Computed values

| Formula | Symmetry | Functional | Result |
|---|---|---|---|
| RuPSe | P2$_1$/c | r2SCAN meta-GGA | rms displacement at 298 K (Se, a) 0.057 Å; rms displacement at 298 K (Se, b) 0.055 Å; rms displacement at 298 K (Se, c) 0.055 Å |
| AgCuHgSiSe$_4$ | I$\bar{4}$ | r2SCAN meta-GGA | rms displacement at 298 K (Ag, c) 0.194 Å; rms displacement at 298 K (Ag, perpendicular to c) 0.171 Å; rms displacement at 298 K (Cu, c) 0.152 Å; rms displacement at 298 K (Cu, perpendicular to c) 0.151 Å; rms displacement at 298 K (Hg, c) 0.185 Å; rms displacement at 298 K (Hg, perpendicular to c) 0.165 Å |
| NaPr(SeO$_4$)$_2$ | P$\bar{1}$ | r2SCAN meta-GGA | rms displacement at 298 K (Se, a) 0.083 Å; rms displacement at 298 K (Se, b) 0.088 Å; rms displacement at 298 K (Se, c) 0.093 Å; rms displacement at 298 K (O, a) 0.114 Å; rms displacement at 298 K (O, b) 0.123 Å; rms displacement at 298 K (O, c) 0.128 Å |
| Zn$_2$AlCr$_3$S$_8$ | R$\bar{3}$m | r2SCAN meta-GGA | rms displacement at 298 K (Zn, c) 0.088 Å; rms displacement at 298 K (Zn, perpendicular to c) 0.088 Å; rms displacement at 298 K (Al, c) 0.078 Å; rms displacement at 298 K (Al, perpendicular to c) 0.086 Å; rms displacement at 298 K (Cr, c) 0.072 Å; rms displacement at 298 K (Cr, perpendicular to c) 0.072 Å |
| Gd$_5$O$_4$(SeO$_3$)$_2$Br$_3$ | C2/m | r2SCAN meta-GGA | rms displacement at 298 K (Br, a) 0.151 Å; rms displacement at 298 K (Br, b) 0.142 Å; rms displacement at 298 K (Br, c) 0.103 Å; rms displacement at 298 K (O, a) 0.098 Å; rms displacement at 298 K (O, b) 0.124 Å; rms displacement at 298 K (O, c) 0.124 Å |
| RhAsP | P2$_1$/c | r2SCAN meta-GGA | rms displacement at 298 K (Rh, a) 0.053 Å; rms displacement at 298 K (Rh, b) 0.051 Å; rms displacement at 298 K (Rh, c) 0.052 Å; rms displacement at 298 K (As, a) 0.060 Å; rms displacement at 298 K (As, b) 0.058 Å; rms displacement at 298 K (As, c) 0.061 Å |
| LaDy$_3$S$_6$ | P2$_1$/m | r2SCAN meta-GGA | rms displacement at 298 K (S, a) 0.088 Å; rms displacement at 298 K (S, b) 0.087 Å; rms displacement at 298 K (S, c) 0.086 Å |
| Li$_3$AlMo$_2$O$_6$(AsO$_4$)$_2$ | P$\bar{1}$ | r2SCAN meta-GGA | rms displacement at 298 K (O, a) 0.087 Å; rms displacement at 298 K (O, b) 0.089 Å; rms displacement at 298 K (O, c) 0.093 Å |
| MgVF$_4$ | Cmmm | r2SCAN+U | rms displacement at 298 K (Mg, a) 0.077 Å; rms displacement at 298 K (Mg, b) 0.091 Å; rms displacement at 298 K (Mg, c) 0.075 Å; rms displacement at 298 K (V, a) 0.074 Å; rms displacement at 298 K (V, b) 0.079 Å; rms displacement at 298 K (V, c) 0.074 Å |
| BaYCuS3 | Cmcm | r2SCAN meta-GGA | rms displacement at 298 K (Cu, a) 0.125 Å; rms displacement at 298 K (Cu, b) 0.114 Å; rms displacement at 298 K (Cu, c) 0.105 Å; rms displacement at 298 K (S, a) 0.087 Å; rms displacement at 298 K (S, b) 0.093 Å; rms displacement at 298 K (S, c) 0.093 Å |
| Ba$_2$GaSbS$_5$ | Pnma | r2SCAN+rVV10 | rms displacement at 298 K (Sb, a) 0.107 Å; rms displacement at 298 K (Sb, b) 0.111 Å; rms displacement at 298 K (Sb, c) 0.110 Å; rms displacement at 298 K (S, a) 0.112 Å; rms displacement at 298 K (S, b) 0.112 Å; rms displacement at 298 K (S, c) 0.113 Å |
| Ag$_2$FeSnS$_4$ | I$\bar{4}$2m | r2SCAN meta-GGA | rms displacement at 298 K (S, c) 0.118 Å; rms displacement at 298 K (S, perpendicular to c) 0.125 Å |
| Tl$_2$SeO$_4$ | Pnma | r2SCAN meta-GGA | rms displacement at 298 K (Tl, a) 0.187 Å; rms displacement at 298 K (Tl, b) 0.211 Å; rms displacement at 298 K (Tl, c) 0.213 Å; rms displacement at 298 K (Se, a) 0.160 Å; rms displacement at 298 K (Se, b) 0.146 Å; rms displacement at 298 K (Se, c) 0.164 Å |
| InPO$_4$ | I4$_1$/amd | r2SCAN meta-GGA | rms displacement at 298 K (In, c) 0.059 Å; rms displacement at 298 K (In, perpendicular to c) 0.069 Å; rms displacement at 298 K (P, c) 0.054 Å; rms displacement at 298 K (P, perpendicular to c) 0.068 Å; rms displacement at 298 K (O, c) 0.075 Å; rms displacement at 298 K (O, perpendicular to c) 0.092 Å |
| Sr2CuO3 | Immm | r2SCAN meta-GGA | rms displacement at 298 K (O, a) 0.096 Å; rms displacement at 298 K (O, b) 0.078 Å; rms displacement at 298 K (O, c) 0.075 Å |
| Ag$_2$NiO$_2$ | R$\bar{3}$m | r2SCAN+U | rms displacement at 298 K (Ag, c) 0.087 Å; rms displacement at 298 K (Ag, perpendicular to c) 0.099 Å; rms displacement at 298 K (Ni, c) 0.080 Å; rms displacement at 298 K (Ni, perpendicular to c) 0.068 Å; rms displacement at 298 K (O, c) 0.112 Å; rms displacement at 298 K (O, perpendicular to c) 0.105 Å |
| BaTiTeO$_6$ | P$\bar{3}$1c | r2SCAN meta-GGA | rms displacement at 298 K (O, c) 0.100 Å; rms displacement at 298 K (O, perpendicular to c) 0.097 Å |
| La2NHTe | I-4m2 | r2SCAN meta-GGA | rms displacement at 298 K (Te, c) 0.104 Å; rms displacement at 298 K (Te, perpendicular to c) 0.094 Å |
| GaSbO$_4$ | Cmmm | r2SCAN meta-GGA | rms displacement at 298 K (Ga, a) 0.061 Å; rms displacement at 298 K (Ga, b) 0.065 Å; rms displacement at 298 K (Ga, c) 0.053 Å; rms displacement at 298 K (Sb, a) 0.048 Å; rms displacement at 298 K (Sb, b) 0.059 Å; rms displacement at 298 K (Sb, c) 0.043 Å |
| Y$_2$Ti$_4$O$_{11}$ | C2/c | r2SCAN meta-GGA | rms displacement at 298 K (O, a) 0.087 Å; rms displacement at 298 K (O, b) 0.079 Å; rms displacement at 298 K (O, c) 0.078 Å |
| Na$_3$GeTe$_3$ | P2$_1$/c | r2SCAN+rVV10 | rms displacement at 298 K (Na, a) 0.183 Å; rms displacement at 298 K (Na, b) 0.232 Å; rms displacement at 298 K (Na, c) 0.221 Å; rms displacement at 298 K (Ge, a) 0.119 Å; rms displacement at 298 K (Ge, b) 0.123 Å; rms displacement at 298 K (Ge, c) 0.135 Å |
| La$_2$CoInO$_6$ | P2$_1$/c | r2SCAN+U | rms displacement at 298 K (In, a) 0.060 Å; rms displacement at 298 K (In, b) 0.060 Å; rms displacement at 298 K (In, c) 0.062 Å; rms displacement at 298 K (O, a) 0.081 Å; rms displacement at 298 K (O, b) 0.086 Å; rms displacement at 298 K (O, c) 0.082 Å |
| beta-MnO$_2$ | P4$_2$/mnm | r2SCAN+U | rms displacement at 298 K (Mn, c) 0.046 Å; rms displacement at 298 K (Mn, perpendicular to c) 0.049 Å; rms displacement at 298 K (O, c) 0.057 Å; rms displacement at 298 K (O, perpendicular to c) 0.069 Å |
| Ta$_3$B$_2$ | P4/mbm | r2SCAN meta-GGA | rms displacement at 298 K (Ta, c) 0.043 Å; rms displacement at 298 K (Ta, perpendicular to c) 0.043 Å; rms displacement at 298 K (B, c) 0.063 Å; rms displacement at 298 K (B, perpendicular to c) 0.063 Å |